Calculated properties

Q: What does PBEsol ΔSCF on r2SCAN+rVV10 geometries give for a surface Al atom (bonded to 3 O, and to N of the adsorbate; 2.2 Å below the adsorbate-free surface's top heavy atom) beside the adsorbed product of the step O-H* + Zr(NMe2)4 → O-Zr(NMe2)3* + HNMe2 on chlorinated α-Al$_2$O$_3$(0001) surface with 5.1 nm⁻² terminal Cl and 5.1 nm⁻² bridging OH (coverage 0.73 per nm²) (remark: its lab check passed, but had no case like this; its calibration, in a metal, may not carry over; the product may have lower forms)?
A: The core-level Al 2p3/2 binding energy (from the vacuum level of the adsorbate-free surface, calibrated to one measured line) is 80.73 eV.

Q: What does RPBE//r2SCAN+rVV10 give for the reaction 1/2 O2(g) → O(surface) on initially bare Nb(110), after adsorbing 13.0 O per nm² (0.92 nm² cell) (remark: r2SCAN+rVV10 missed its lab check)?
A: The mean reaction energy (from zero up to this coverage) is -4.00 eV and the mean reaction energy (from 9.8 per nm² up to this coverage) is -3.35 eV.

Q: What does HSE06 on r2SCAN geometries give for an O atom (bonded to 4 In at 2.15 to 2.24 Å) in amorphous In-Ga-Zn oxide (In:Ga:Zn = 10:1:1) (defect-free, quenched sample 5) (remark: such values missed their lab check; a learned potential made the glass)?
A: The quadrupole coupling C_Q of ¹⁷O is -1.26 MHz.

Q: What does DFT-PBEsol give for the band of the in-plane vibration of H bonded to three Mo (mixed with the up-and-down vibration of H bonded to three Mo; the 2nd highest in wavenumber of 3 such; one mode per cell) at the reacting site before the step SiH2* → SiH* + H* (earlier: SiH4 dissociates at its bond to H, then the fragment gives H to the face) on Mo(110) with no preadsorbed species (1.1 nm² cell) (remark: not checked against measurements)?
A: The infrared intensity (per cell, field normal to the surface) is 0.0 km/mol.

Q: What does r2SCAN molecular dynamics give for the recoil ejection of Br from the surface of hydroxylated monoclinic HfO2(001), with 7.6 bridging OH per nm², then modified (OH replaced by Br: 3.8 per nm²) (kick along the outward normal to the Br atom, which has 2 Br-Hf bonds to the surface and lies 0.87 Å below the highest atom, 1.06 nm² cell at 0 K, one trajectory after a recoil of 6.37 eV) (remark: the fragment may still share charge with the slab where its flight was stopped)?
A: The force pulling the Br back (at 13.3 fs) is 2.05 eV/Å, the force pulling the Br back (at 28.3 fs) is 2.24 eV/Å, the force pulling the Br back (at 43.3 fs) is 1.93 eV/Å, the force pulling the Br back (at 61.3 fs) is 1.51 eV/Å, the force pulling the Br back (at 82.3 fs) is 1.12 eV/Å and the force pulling the Br back (at 106.3 fs) is 0.79 eV/Å.

Q: What does TASK give for defect complex of an oxygen vacancy and an added nitrogen atom near the a-Al$_2$O$_3$/a-In$_3$GaZn$_2$O$_8$ heterointerface (6.7 Å into the amorphous In3GaZn2O8 from interface 2) (remark: one site in one model; a metastable level in HSE06; the glass itself may hold the carrier; the defect moves or rebonds away from this site; includes a wider rearrangement of the stack; the same calculation in HSE06 missed its lab check)?
A: The transition level above valence band of amorphous In3GaZn2O8 (+3/+2) is 0.53 eV.

Task: estimate the optB86b-vdW on r2SCAN geometries result for solute Cd atoms in ditungsten carbide in P$\bar{3}$1m (rich limits set by the pure elements or spontaneous vacancies, ignoring other compounds) (remark: not checked against measurements).
Answer: equilibrium activation energy of diffusion as an interstitial, from its most stable site (W-rich) 5.53 eV and equilibrium activation energy of diffusion as an interstitial, from its most stable site (C-rich) 5.61 eV

Task: estimate the DFT-r2SCAN result for solute Zn atoms in vanadium nitride in P$\bar{6}$m2 (rich limits set by the pure elements or spontaneous vacancies, ignoring other compounds) (remark: this method missed its lab check; a structure wasn't relaxed in its final electronic state; this route is in doubt).
Answer: equilibrium activation energy of diffusion by V vacancies, from its most stable site (V-rich) 6.66 eV, equilibrium activation energy of diffusion by N vacancies, from its most stable site (V-rich) 5.78 eV, equilibrium activation energy of diffusion by V vacancies, from its most stable site (N-rich) 3.95 eV and equilibrium activation energy of diffusion by N vacancies, from its most stable site (N-rich) 13.90 eV

Task: estimate the ωB97M-V/SMD//B3LYP-D4 result for the aqueous cleavage of the Si-O bond of Si(NH2)(OH)2-OSiH3 (a cluster model of silicon oxynitride) by H3PO4 with H3O⁺ (3 further explicit waters, etchant at 1 mol/L, its parts already together, associative path) (remark: this method missed its lab check).
Answer: electronic energy of the reactant complex relative to the separated reactants -95.8 kJ/mol, electronic energy of the first transition state relative to the separated reactants (Si-O forms) -61.7 kJ/mol, electronic energy of the first intermediate relative to the separated reactants (adduct) -90.5 kJ/mol, electronic energy of the second transition state relative to the separated reactants (Si-O forms) -46.3 kJ/mol, electronic energy of the second intermediate relative to the separated reactants (adduct) -86.0 kJ/mol and electronic energy of the third transition state relative to the separated reactants (H transfer) -85.9 kJ/mol

Q: What does PBEsol (partly with r2SCAN force constants) + T-matrix and Boltzmann transport give for the oxygen monovacancy (V_O) in indium gallium zinc oxide in R3m (ordered model, (3 Ga + 1 Zn)-coordinated O site, neutral, 1e20 defects/cm³) (remark: the same calculation in r2SCAN missed its lab check; the real, disordered material conducts heat much less well; a lower structure may have been missed; this charge state may not be the stable one)?
A: The lattice thermal conductivity at 300 K (along c) is 15.5 W/(m K).

Q: What does DFT-r2SCAN give for Si on Hf's site in HfZrO4 in Pc (net spin 1 μB at charge -1 and 0 μB at charge -2) (remark: this method missed its lab check)?
A: The transition level above valence band (-1/-2) is 4.28 eV and the transition level below conduction band (-1/-2) is 0.19 eV.

Q: What does PBEsol ΔSCF on r2SCAN geometries give for the Cu–B complex (Cu$_{\mathrm{i}}$–B$_{\mathrm{Si}}$) in α-quartz silica (charge 0, atom: O with 1 B at 1.52 Å, 1 Si at 1.62 Å and 1 Cu at 2.04 Å, 1.5 Å from the defect) (remark: such values missed their lab check)?
A: The core-level O 1s binding-energy shift (relative to the perfect crystal) is -0.50 eV.

Task: estimate the DFT-r2SCAN result for an H atom (of a hydroxyl; nearest O at 0.969 and 2.22 Å; its O has In at 2.15 Å (which has 6 O), In at 2.16 Å (6 O)) at interstitial H (charge +1; as a hydroxyl; nearest metals In at 2.5 Å, In at 2.6 Å, In at 2.8 Å, Ga at 2.9 Å and In at 3.0 Å) in amorphous In-Ga oxide (In:Ga = 2:1) (remark: such values missed their lab check, which had only other elements; a learned potential made the glass; includes a lasting rearrangement of the glass).
Answer: quadrupole coupling C_Q of ²H 0.290 MHz and field-gradient asymmetry η 0.04

Q: What does r2SCAN-D4//ωB97X-D3(BJ) give for hfac⁻ formation by DEA to gaseous TaCl$_4$(1,1,1,5,5,5-hexafluoropentane-2,4-dionato), with TaCl$_4$ as the neutral co-fragment (hfac: hexafluoroacetylacetonato) (remark: not checked against measurements)?
A: The thermochemical threshold energy at 0 K is 0.29 eV.

Task: estimate the r2SCAN on HSE06 geometries result for a substitutional W impurity at the Ga site (WGa) in gallium arsenide (charge 0, spin 1/2, about D2d symmetry, nucleus: W with 4 As at 2.45 Å, part of the defect and with the most spin) (remark: the ground state is unsure).
Answer: net spin on the atom (in its Voronoi cell) 0.790 electrons

Task: estimate the r2SCAN+rVV10//rev-vdW-DF2 result for HCOOH* → HCOO* + H* on Ir(111) precovered with 7.8 CO/nm² (1.03 nm² cell) (remark: the same calculation in rev-vdW-DF2 missed its lab check on clean surfaces' barriers; the layer rearranges into a higher form than its reference, and a lower one may exist; any barrier to entering the layer is left out).
Answer: energy of the transition state relative to the gas-phase reactant -0.31 eV